First-principles data

r2SCAN meta-GGA predicts that a (100)-oriented surface of CoPtNi₂ (space group I4/mmm) (7.2-Å-thick slab) has a work function φ of 4.85 eV.